Computed values

HSE run on HfPdPb in F-43m finished: calculated smallest direct gap = 1.658 eV, shear modulus (Hill average) = 56.48 GPa, Young's modulus (Hill average) = 147.2 GPa, elastic constant C11 = 184.3 GPa, elastic constant C12 = 94.98 GPa, elastic constant C44 = 66.07 GPa
HSE06+D3(BJ) run on hexagonal S9 Sb2 Si3 in P6₃/m, no. 176, (0001) in-plane biaxial strain of +2% finished: calculated smallest direct gap = 2.875 eV
r²SCAN run on monoclinic Ni3 Pt7 in C2/m, no. 12, alternating spin-up and spin-down (010) planes finished: density of states within about 0.4 eV of the Fermi level = 1.083 states/eV per atom, largest spin moment on one atom = 1.000 μB, energy relative to the ferromagnetic start = 29.26 meV per Ni atom
r²SCAN run on trigonal N4 Ta2 Ti1 V1 in P3m1, no. 156 finished: density = 10.69 g/cm³, mean distance to the nearest neighbour = 2.155 Å, lattice constant a = 2.885 Å, lattice constant c = 11.14 Å, mean distance from the Ta site to its first shell of neighbours = 2.223 Å
SevenNet-0 (machine-learned potential) run on tetragonal As1 Ba1 Cd1 F1 in P4/nmm, no. 129 finished: formation energy = -1.9 eV per atom
HSE run on Mn2Fe5Pd in Imm2 (remark: not the ground state; doubtful: the cells may be in different spin or electronic states, so their differences needn't come from the stated change) finished: magnetic moment = 1.9 μB per atom
DFT-LDA run on orthorhombic Ga1 Hf4 In1 in Cmmm, no. 65 finished: density of states within about 0.2 eV of the Fermi level = 0.457 states/eV per atom
B3PW91 run on K2HfHF5 in Amm2, at 16 GPa finished: calculated smallest direct gap = 7.668 eV, median energy of the optical transitions = 15.26 eV
GGA-PBEsol run on orthorhombic Ir1 O4 Ti1 in Cmmm, no. 65 finished: density of states within about 0.4 eV of the Fermi level = 0.374 states/eV per atom, energy relative to the I41md order = -5.512 meV/atom
DFT-LDA run on Ni2Cu4Al in R3m, -2.4% biaxial strain in the (0001) plane finished: magnetic moment = 0.0 μB per atom
HSE run on YGe2 in I41/amd, -1% biaxial strain in the (001) plane finished: volume = 21 Å³ per atom
SevenNet-0 (machine-learned potential) run on orthorhombic Co1 Hf15 in Cmmm, no. 65 (remark: without LO-TO splitting) finished: highest zone-center phonon = 153 cm⁻¹
MACE-MPA-0 (machine-learned potential) run on rhombohedral N5 Sc4 Y1 in R3̄m, no. 166 finished: formation energy = -1.9 eV per atom
GGA-PBEsol run on Ta3C2 in Cmcm finished: formation energy = -0.5 eV per atom
PBEsol+SOC run on cubic B1 Pt6 Ti2 in Fm3̄m, no. 225 finished: magnetic moment = 0.2 μB per atom
PET-OMat-S (machine-learned potential) run on HgAlSbS in R3m finished: formation energy = -0.3 eV per atom
MACE-MPA-0 (machine-learned potential) run on monoclinic Pb1 Pd6 Sb1 in Cm, no. 8 finished: bulk modulus = 137 GPa
AM05 run on trigonal Ag1 Al6 Cu3 in P3m1, no. 156 finished: density of states within about 0.2 eV of the Fermi level = 0.261 states/eV per atom
MVS run on VRe in P21/m, +1.5% shear strain between [010] and [100] finished: density of states within about 0.2 eV of the Fermi level = 0.517 states/eV per atom, mean Fermi velocity = 5.373 10⁵ m/s
EAM (force field) run on Co2Pd3Ni in C2/m (remark: without LO-TO splitting) finished: highest zone-center phonon = 257 cm⁻¹
TM run on tetragonal Hf5 Ti3 V4 Zr4 in I4mm, no. 107 finished: density of states within about 0.4 eV of the Fermi level = 1.655 states/eV per atom
r²SCAN run on B11 TiAu in P4/nmm, +2% biaxial strain in the (001) plane finished: calculated band gap = 0.0 eV
HSE run on tetragonal Cd5 S2 Se3 in I4/mmm, no. 139 finished: calculated smallest direct gap = 1.466 eV
r²SCAN run on Mo1 S7 Se1 W3, 2D form (remark: doubtful) finished: ionization energy = 5.8 eV
r²SCAN run on Nb15Sn in Pm-3m finished: density = 8.622 g/cm³, mean distance to the nearest neighbour = 2.839 Å, lattice constant a = 6.629 Å, mean distance from the Sn site to its 14 nearest neighbours = 3.097 Å
DFT-LDA run on trigonal cesium hexafluoromanganate(IV) in P3̄m1, no. 164, ε_biax = +2% in the (0001) plane, all other strains zero finished: magnetic moment = 0.3 μB per atom
r2SCAN+rVV10 run on rhombohedral Co1 Pd2 Sc4 Zn1 in R3̄m, no. 166 finished: volume = 17 Å³ per atom
r²SCAN run on rhombohedral Ca1 Fr4 P2 in R3̄m, no. 166 finished: density of states within about 0.2 eV of the Fermi level = 0.788 states/eV per atom, shear modulus (Hill average) = 3.61 GPa, Young's modulus (Hill average) = 9.80 GPa, elastic constant C11 = 17.28 GPa, elastic constant C12 = 7.67 GPa, elastic constant C13 = 6.85 GPa
r²SCAN run on trigonal Cd3 Hg2 Te6 Zn1 in P3m1, no. 156, (0001) in-plane biaxial strain of +1.6% finished: calculated smallest direct gap = 0.345 eV
CAM-B3LYP run on monoclinic As1 Au1 K1 Rb1 in P2₁/m, no. 11 finished: calculated smallest direct gap = 3.938 eV
GGA-PBEsol run on BaCaZn2 in R3m finished: bulk modulus = 20 GPa
HSE run on orthorhombic Ge1 Pt3 S4 in Pmm2, no. 25 finished: volume = 19 Å³ per atom